Computed values

C2 Nb2 Sn1 Ta2 (P6_3/mmc), spin-unpolarized
functional: r²SCAN
density ρ: 11.02 g/cm^3
E_coh: 7.27 eV atom⁻¹
electronic density of states at the Fermi level N(EF): 0.545 per eV per atom

Al3 Be1 C4 Pa1 (Cm)
functional: r²SCAN
density ρ: 5.98 g/cm^3
signed distance to the hull of all other phases (positive above): 137 meV per atom
E_coh: 5.92 eV atom⁻¹

K1 Nd1 S2 (R-3m)
functional: r2SCAN+rVV10
density ρ: 3.74 g/cm^3
signed distance to the hull of all other phases (positive above): -163 meV per atom

Ta4Pd8C (Cmmm)
functional: r²SCAN
density ρ: 13.55 g/cm^3
E_coh: 5.89 eV atom⁻¹
electronic density of states at the Fermi level N(EF): 0.449 per eV per atom

HfTi3Si4O16 (P-4m2)
functional: r²SCAN
density ρ: 4.79 g/cm^3
signed distance to the hull of all other phases (positive above): 105 meV per atom
E_coh: 6.66 eV atom⁻¹

B16 Bi8 Fe7 O48 Pr1 (P1)
functional: r2SCAN+U
density ρ: 5.88 g/cm^3
signed distance to the hull of all other phases (positive above): 22 meV per atom

Bi1 C1 Ti2 (R-3m)
functional: r2SCAN+rVV10
density ρ: 8.25 g/cm^3
signed distance to the hull of all other phases (positive above): 64 meV per atom
E_coh: 5.65 eV atom⁻¹
electronic density of states at the Fermi level N(EF): 0.71 per eV per atom

Rb5Ce2GdS8 (C2/m)
functional: r2SCAN+rVV10
density ρ: 3.96 g/cm^3
signed distance to the hull of all other phases (positive above): 15 meV per atom
E_coh: 4.49 eV atom⁻¹

Be1 Ca2 N2 (Ibam)
functional: r²SCAN
density ρ: 3.19 g/cm^3
signed distance to the hull of all other phases (positive above): 138 meV per atom
E_coh: 4.51 eV atom⁻¹

Ge7 Hf10 (P-31m)
functional: r²SCAN
density ρ: 11.99 g/cm^3
signed distance to the hull of all other phases (positive above): 26 meV per atom
E_coh: 6.12 eV atom⁻¹
electronic density of states at the Fermi level N(EF): 0.44 per eV per atom

Hg1 Sr2 Te2 (P4/nmm)
functional: r2SCAN+rVV10
density ρ: 6.00 g/cm^3
E_coh: 3.46 eV atom⁻¹

Mg4In2N (I41/amd)
functional: r²SCAN
density ρ: 4.45 g/cm^3
signed distance to the hull of all other phases (positive above): 14 meV per atom
E_coh: 2.75 eV atom⁻¹
electronic density of states at the Fermi level N(EF): 0.13 per eV per atom